Relaxed structures from a DFT study of an extra S atom in amorphous WSi2

They can include metastable forms, forms that only their symmetry keeps from distorting, and reference structures, such as a clean host or a free molecule. Many lattices were held, and may come from another functional. Learned potentials proposed many of the starting structures, and made any amorphous part.

A cell of the glass with one added S atom (1 S, 72 Si and 36 W atoms), relaxed in r2SCAN:
109
Lattice="11.6505 0.2769 -0.0096 0.2803 11.5556 -0.0369 -0.0101 -0.035 11.7562" pbc="T T T"
Si 10.46 0.731 0.178
Si 7.969 1.099 0.166
Si 2.446 9.517 0.348
Si 5.611 4.114 0.626
Si 5.144 10.928 0.66
W 11.691 3.094 0.76
Si 8.716 7.503 0.82
Si 1.506 5.01 0.887
Si 10.238 5.075 0.876
Si 11.447 9.614 0.858
Si 9.13 3.014 1.028
W 3.291 3.073 1.119
W 7.81 5.065 1.236
W 4.049 6.098 1.335
W 1.15 11.43 1.328
W 7.049 9.367 1.435
Si 9.341 10.434 1.515
W 11.332 7.13 1.563
Si 6.425 6.948 1.936
Si 7.029 0.167 2.02
Si 5.316 1.805 1.999
Si 2.092 7.453 2.018
Si 3.23 0.565 2.087
Si 4.521 8.575 2.287
W 9.564 1.283 2.697
Si 1.464 2.284 2.725
Si 2.259 9.75 2.889
W 5.546 4.034 3.052
Si 9.686 5.726 3.128
Si 10.424 8.715 3.063
Si 7.976 3.341 3.223
Si 10.919 3.62 3.193
Si 3.033 4.646 3.281
Si 7.926 8.121 3.448
Si 0.801 5.637 3.526
Si 11.605 10.911 3.465
Si 4.867 6.405 3.728
Si 6.102 10.183 3.72
W 8.802 10.318 3.946
W 3.74 2.24 4.02
W 7.405 5.804 4.106
W 6.588 1.198 4.167
W 0.921 8.034 4.22
W 1.936 0.339 4.312
Si 11.295 1.658 4.699
W 3.918 9.396 4.765
W 1.204 3.541 4.891
Si 8.99 1.029 5.213
Si 2.985 7.064 5.154
Si 4.402 0.196 5.325
Si 5.793 3.122 5.506
Si 10.158 8.568 5.468
Si 8.661 3.913 5.604
W 4.005 4.914 5.68
Si 7.326 11.012 5.827
Si 0.156 6.007 5.871
S 7.089 7.22 5.942
W 11.5 10.662 5.984
Si 10.81 4.062 6.396
Si 1.767 8.798 6.392
Si 3.075 2.72 6.494
W 9.275 6.441 6.567
Si 5.696 9.083 6.563
Si 2.353 11.055 6.601
W 6.796 4.998 6.79
W 0.665 1.676 6.991
W 7.571 1.957 7.098
Si 2.156 5.593 7.203
Si 9.402 11.143 7.246
Si 5.261 0.642 7.489
W 3.704 7.766 7.472
Si 9.955 2.103 7.892
Si 4.704 5.423 8.03
Si 8.799 8.442 8.028
Si 11.283 9.155 8.063
W 7.242 10.47 8.156
Si 11.006 6.609 8.316
Si 11.563 11.59 8.306
W 9.114 4.354 8.555
Si 7.598 6.386 8.62
Si 6.376 3.659 8.747
Si 3.967 2.238 8.771
Si 0.089 3.342 8.8
Si 2.333 0.258 8.892
Si 1.605 7.826 8.855
Si 5.464 8.884 9.014
Si 6.732 1.21 9.445
Si 2.048 5.207 9.524
Si 3.163 9.512 9.58
W 9.123 0.52 9.745
Si 3.894 6.813 9.864
Si 9.58 9.63 9.955
W 4.891 11.47 9.958
W 0.457 1.172 10.187
W 4.348 4.243 10.262
W 7.558 8.114 10.322
W 0.549 9.809 10.268
Si 10.042 2.926 10.439
W 11.393 5.479 10.504
Si 8.758 5.719 10.668
Si 1.937 3.127 10.761
Si 7.149 10.527 10.839
W 7.493 3.222 10.865
Si 10.977 7.869 10.921
Si 5.107 1.967 11.246
Si 5.916 6.264 11.21
W 1.827 7.162 11.27
W 4.683 8.572 11.449
Si 2.635 0.869 11.457

A cell of the glass after its guest was taken out (72 Si and 36 W atoms), relaxed in r2SCAN:
108
Lattice="11.6505 0.2769 -0.0096 0.2803 11.5556 -0.0369 -0.0101 -0.035 11.7562" pbc="T T T"
Si 7.937 1.129 0.126
Si 10.413 0.719 0.191
Si 2.492 9.405 0.31
Si 5.561 4.096 0.614
Si 5.158 10.992 0.598
W 11.567 3.033 0.78
Si 8.705 7.56 0.789
Si 1.363 4.895 0.932
Si 10.141 5.107 0.872
Si 11.41 9.598 0.88
W 3.222 3.114 1.105
Si 9.03 3.062 1.061
W 7.682 5.122 1.333
W 4.308 6.157 1.324
W 1.134 11.399 1.298
W 7.044 9.457 1.361
W 11.34 7.101 1.553
Si 9.326 10.365 1.583
Si 7.085 0.199 2.02
Si 3.213 0.583 2.034
Si 5.299 1.807 1.973
Si 2.185 7.359 2.03
Si 4.667 8.589 2.235
Si 6.807 7.206 2.349
W 9.535 1.274 2.669
Si 1.407 2.222 2.697
Si 2.3 9.696 2.804
W 5.468 4.012 3.066
Si 10.281 8.579 3.075
Si 10.9 3.614 3.204
Si 3.016 4.678 3.217
Si 9.658 5.721 3.164
Si 7.928 3.356 3.273
Si 11.585 10.799 3.418
Si 0.812 5.605 3.522
Si 5.007 6.441 3.741
Si 6.138 10.191 3.67
W 3.681 2.245 3.995
W 8.743 10.256 4.023
W 6.571 1.223 4.136
W 0.948 8.037 4.148
W 1.933 0.279 4.253
W 7.383 5.719 4.296
Si 11.283 1.582 4.684
W 3.915 9.473 4.712
W 1.218 3.465 4.888
Si 3.084 7.12 5.029
Si 7.695 8.061 5.136
Si 8.955 0.964 5.164
Si 4.428 0.214 5.282
Si 5.732 3.064 5.505
Si 10.176 8.556 5.451
Si 8.678 3.845 5.64
W 4.1 4.954 5.646
Si 0.187 6.002 5.862
Si 7.233 11.076 5.851
W 11.53 10.609 5.976
Si 10.842 4.06 6.413
W 9.278 6.398 6.402
Si 1.776 8.718 6.354
Si 5.864 8.93 6.4
Si 3.119 2.762 6.497
Si 2.371 11.005 6.555
W 6.768 4.931 6.775
W 0.662 1.649 6.989
W 7.542 1.98 7.064
Si 2.2 5.672 7.075
Si 9.402 11.127 7.175
W 3.809 7.797 7.384
Si 5.244 0.676 7.478
Si 9.942 2.092 7.925
Si 8.803 8.445 7.933
Si 4.709 5.468 8.013
Si 11.372 9.04 8.063
W 7.28 10.535 8.198
Si 10.794 6.575 8.341
Si 11.547 11.507 8.314
Si 7.559 6.468 8.459
W 9.048 4.372 8.572
Si 2.297 0.309 8.843
Si 3.922 2.321 8.789
Si 11.716 3.592 8.778
Si 6.343 3.695 8.76
Si 1.784 7.808 8.881
Si 5.523 8.931 8.918
Si 1.923 5.207 9.348
Si 6.722 1.274 9.435
Si 3.249 9.611 9.479
W 9.103 0.516 9.732
Si 4.05 6.932 9.767
Si 9.637 9.612 9.928
W 4.876 11.578 9.895
W 0.393 1.139 10.175
W 4.179 4.435 10.286
W 7.595 8.137 10.255
W 0.656 9.72 10.263
Si 9.988 2.936 10.451
W 11.33 5.431 10.494
Si 8.653 5.766 10.673
Si 1.795 3.163 10.776
Si 7.118 10.548 10.803
W 7.429 3.277 10.873
Si 11.218 7.841 10.919
Si 5.055 2.035 11.225
Si 6.02 6.374 11.266
W 2.057 6.904 11.315
Si 2.591 0.906 11.423
W 4.742 8.647 11.38

A cell of the glass after its guest was taken out (72 Si and 36 W atoms), relaxed in r2SCAN:
108
Lattice="11.6505 0.2769 -0.0096 0.2803 11.5556 -0.0369 -0.0101 -0.035 11.7562" pbc="T T T"
Si 10.448 0.685 0.133
Si 7.983 0.982 0.103
Si 2.422 9.52 0.277
Si 5.647 4.063 0.538
Si 5.046 10.87 0.666
W 11.665 3.054 0.806
Si 1.555 5.01 0.82
Si 8.617 7.466 0.849
Si 11.368 9.602 0.83
Si 10.202 5.043 0.92
Si 9.045 2.977 1.085
W 3.293 3.073 1.055
W 4.106 5.999 1.176
W 1.127 11.429 1.256
W 7.755 5.083 1.363
W 6.987 9.337 1.39
W 11.326 7.088 1.522
Si 9.265 10.346 1.535
Si 2.134 7.423 1.914
Si 5.347 1.902 1.976
Si 7.297 11.706 1.962
Si 3.232 0.603 2.076
Si 4.601 8.425 2.208
Si 6.445 6.93 2.453
W 9.562 1.256 2.74
Si 1.491 2.305 2.718
Si 2.243 9.761 2.78
W 5.523 4.208 3.011
Si 10.276 8.582 3.002
Si 10.91 3.628 3.232
Si 9.59 5.675 3.212
Si 8.002 3.354 3.334
Si 3.154 4.91 3.33
Si 0.846 5.621 3.443
Si 11.637 10.86 3.388
Si 6.103 10.211 3.632
W 3.793 2.436 3.998
W 8.698 10.16 3.962
W 6.557 1.261 4.129
W 0.911 8.045 4.089
W 1.928 0.36 4.243
W 7.327 5.587 4.476
Si 11.327 1.62 4.639
W 3.89 9.394 4.59
W 1.326 3.588 4.836
Si 5.378 7.344 4.91
Si 2.975 7.041 4.975
Si 7.955 7.97 5.026
Si 4.352 0.288 5.24
Si 9.03 0.789 5.175
Si 10.305 8.467 5.408
Si 6.105 3.365 5.558
W 4.316 5.086 5.646
Si 0.267 5.991 5.816
Si 7.302 11.018 5.767
W 11.463 10.638 5.912
Si 8.53 3.916 6.012
Si 10.845 3.994 6.127
Si 1.759 8.78 6.286
Si 3.184 2.888 6.479
W 9.408 6.285 6.464
Si 2.304 11.077 6.531
Si 5.337 9.481 6.555
W 0.681 1.724 6.914
W 7.544 1.766 7.064
Si 2.253 5.523 7.099
W 6.61 7.447 7.108
Si 9.378 10.999 7.255
W 3.688 7.733 7.382
Si 5.224 0.608 7.457
Si 9.949 2.048 7.611
Si 5.036 5.576 7.987
Si 8.881 8.308 7.951
Si 11.287 9.149 8.009
W 7.182 10.337 8.082
Si 11.574 11.608 8.239
Si 10.945 6.509 8.341
Si 7.779 6.043 8.54
Si 6.438 3.495 8.62
Si 3.948 2.204 8.709
Si 1.564 7.758 8.749
Si 2.301 0.197 8.831
Si 11.622 3.543 8.752
W 8.952 4.017 8.75
Si 5.376 8.817 8.987
Si 6.728 1.062 9.495
Si 2.069 5.159 9.453
Si 3.074 9.449 9.514
W 9.161 0.538 9.642
Si 3.862 6.715 9.837
Si 9.498 9.628 9.919
W 4.835 11.43 9.928
W 4.507 4.226 10.123
W 0.472 1.142 10.159
W 7.573 8 10.165
W 0.479 9.778 10.227
W 11.397 5.393 10.505
Si 10.118 2.881 10.587
Si 1.902 3.124 10.742
Si 8.699 5.635 10.751
Si 6.82 10.236 10.842
W 7.489 3.137 10.872
Si 10.94 7.816 10.882
Si 5.065 1.929 11.197
Si 5.96 6.268 11.181
W 1.8 7.167 11.19
Si 2.635 0.865 11.428
W 4.653 8.552 11.357
